Task: estimate the r²SCAN result for the (001) surface of Bi2MgS4 (C2/m) (ending in S over Bi).
Answer: averaged surface energy E_surf 0.17 J/m² and mean direction-averaged surface stress (tensile positive) 0.0 N/m

Task: estimate the r²SCAN result for a (010)-oriented Ni₂GeSi surface (Pmn2₁) (top layer Ge, then 2 Ni).
Answer: E_vac − E_F 4.81 eV

Task: estimate the HSE06 result for Si on Al's site in AgCuAl2Se4 (I-42m) (remark: further charges may be stable).
Answer: (-/+) defect level above the top of the valence band 1.54 eV and (-/+) defect level below the bottom of the conduction band 0.21 eV

Task: estimate the r2SCAN with HSE06 band edges result for the point defect Seᵢ in CdZn₄Se₅ (R3m).
Answer: number of unpaired electrons (q = +1) 1 and number of unpaired electrons (q = 0) 0.00

Task: estimate the HSE06 result for the (10-11) surface of Zr2Ru3Sb2 (R3m) (ending in half a plane of Sb over Zr, from the bulk band edges).
Answer: ionization potential 3.69 eV

Q: What does r2SCAN with HSE06 band edges give for the point defect F_S in AgBiSCl₂ (Cmcm)?
A: The (0/+) defect level above the top of the valence band is 1.55 eV, the (0/+) defect level below the bottom of the conduction band is 0.41 eV, the (-/0) defect level above the top of the valence band is 1.65 eV and the (-/0) defect level below the bottom of the conduction band is 0.31 eV.

Q: What does HSE06 give for the (001) surface of Cs2Ni(NO3)4 (P-1) (ending in CsO over O, from the bulk band edges)?
A: The ionization potential is 6.85 eV.

Q: What does r2SCAN with HSE06 band edges give for the point defect Oᵢ in rock salt quicklime (Fm-3m)?
A: The 300 K emission peak width (FWHM) for capture of a VBM hole by the -2 charge state is 0.65 eV.

Q: What does r²SCAN give for the (111) surface of MnV4Se8 (F-43m) (ending in Mn over Se, from the bulk band edges)?
A: The conduction band minimum below the vacuum level is 5.54 eV.

Q: What does HSE06 give for interstitial H next to interstitial H in zinc-blende GaP (F-43m) (remark: at or just beyond a band edge in HSE06)?
A: The (0/2+) defect level above the top of the valence band is 0.00 eV and the (0/2+) defect level below the bottom of the conduction band is 2.24 eV.

Task: estimate the r2SCAN+rVV10 result for PaNBr (R-3m).
Answer: depth of the monolayer valence band maximum below the vacuum level 4.32 eV, single-layer electron affinity 3.82 eV, vertical distance between the top and bottom atoms of a layer 6.84 Å, single-layer strain on separation from the parent crystal 0.0 %, interlayer spacing in the crystal 9.98 Å and d_min (interlayer, atom to atom) 3.86 Å

Task: estimate the r2SCAN with HSE06 band edges result for the point defect Mo_V in V₂Te₂O₉ (P2₁/c) (4e (-0.0, 0.25, 0.04)) (remark: further charges may be stable).
Answer: number of unpaired electrons (q = +1) 0.00 and number of unpaired electrons (q = 0) 1

Task: estimate the r2SCAN+U result for a randomly substituted solid solution of BaNiₓCo₁₋ₓO₃ (x = 0.5) (P6₃/mmc).
Answer: alloy formation energy relative to the end members 0.3 meV/atom, Ω (regular solution model) 0.006 eV per shared site, net spin moment m_s 0.10 μB per atom, crystallographic density D_x 6.10 g/cm3 and excess volume relative to Vegard's law 0.5 %

Task: estimate the r²SCAN result for Sn as a dilute alloying solute in Nb₃Al₂C (P4₁32) (remark: it replaces Al).
Answer: solution energy referenced to the solute chemical potential at saturation 0.40 eV and change in volume on solute incorporation 3.9 Å³ per solute atom

Task: estimate the r²SCAN result for the (001) surface of Ba2LaCo2TaO8 (P4/mmm) (ending in half a plane of La over 2 O) (remark: The ionisation energy lies outside the usual range, so it may be wrong).
Answer: Δz of surface La (positive away from the slab center) -0.38 Å

Q: What does r2SCAN+rVV10 give for Ru₂Te₃Se (Pm)?
A: The nearest-neighbour Ru–Se distance is 2.39 Å and the nearest-neighbour Ru–Te distance is 2.54 Å.